DFT results

compound & symmetry & functional & result \\
\hline
Rh3NiCo2 & #65 & DFT (r2SCAN) & plasma frequency 6.24 eV; rms Fermi velocity 4.48 ×10⁵ m/s; resistivity times mean free path 7.04 ×10⁻¹⁶ Ω m²; lowest plasma frequency 5.87 eV; highest plasma frequency 6.54 eV; resistivity times mean free path along best axis 5.98 ×10⁻¹⁶ Ω m² \\
Ta2Nb3Mo3 & Immm & DFT (r2SCAN) & reflectance (450 nm) 57 %; reflectance (550 nm) 58 %; reflectance (633 nm) 61 %; reflectance (650 nm) 61 % \\